Q: What does r2SCAN give for MgIn in C2/m?
A: The average DOS within approximately ±0.2 eV of the Fermi level is 0.394 states/eV per atom.

Q: What does PET-OMat-S (machine-learned potential) give for Rh<sub>4</sub>NiPtAl<sub>6</sub> in #123?
A: The lowest ω<sub>opt</sub>(Γ) (< 0 if imaginary) is 51.56 1/cm.

Task: estimate the BEEF-vdW result for InBPAs in #160 (keeping the GaBPAs lattice).
Answer: average DOS within approximately ±0.2 eV of the Fermi level 0.216 states/eV per atom and avg. Fermi velocity v<sub>F</sub> 3.837 10⁵ m/s

Task: estimate the v2-sregTM result for Pt3Al in Pm-3m (-1% biaxial strain in the (111) plane).
Answer: average DOS within approximately ±0.2 eV of the Fermi level 0.662 states/eV per atom and avg. Fermi velocity v<sub>F</sub> 3.860 10⁵ m/s

Q: What does PBEsol give for TaIr<sub>5</sub> in #12?
A: The Θ<sub>D</sub> (elastic) is 419.8 K.

Q: What does LDA give for AmBi in R-3m?
A: The average DOS within approximately ±0.4 eV of the Fermi level is 2.314 states/eV per atom and the maximum local spin moment is 6.251 Bohr magnetons.

Q: What does PET-OMat-S (machine-learned potential) give for Co4P4Se3S in R3?
A: The Voigt–Reuss–Hill shear modulus is 104.8 GPa, the Hill Young's modulus E<sub>H</sub> is 251.2 GPa, the elastic stiffness c11 is 264.3 GPa, the elastic stiffness c12 is 60.62 GPa, the elastic stiffness c13 is 83.86 GPa and the elastic stiffness c33 is 262.7 GPa.

Q: What does evGW0@r2SCAN give for Ba<sub>2</sub>HfOS<sub>3</sub> in #71 ((001) biaxial strain, ε = -1%)?
A: The theoretical band gap E<sub>g</sub> is 3.14 eV.